Calculated properties

the reaction MoO2Cl* → MoO2* + Cl* on Si-terminated tetragonal MoSi2(112); harmonic transition-state theory on optB88-vdW//rev-vdW-DF2 (remark: the same calculation in rev-vdW-DF2 missed its lab check on barriers; the surface itself rearranges); log10 of the forward rate constant in s⁻¹ (200 °C) 8.6; log10 of the forward rate constant in s⁻¹ (300 °C) 9.2; log10 of the forward rate constant in s⁻¹ (400 °C) 9.7; log10 of the backward rate constant in s⁻¹ (300 °C, per site at unit coverages) 6.8
PFO* dissociation to PO* + F* at the (110) surface of molybdenum; harmonic transition-state theory on r2SCAN+rVV10//rev-vdW-DF2 (remark: the same calculation in rev-vdW-DF2 missed its lab check on barriers); log10 of the forward rate constant in s⁻¹ (200 °C) 5.5; log10 of the forward rate constant in s⁻¹ (300 °C) 6.8; log10 of the forward rate constant in s⁻¹ (400 °C) 7.7; log10 of the backward rate constant in s⁻¹ (300 °C, per site at unit coverages) -0.3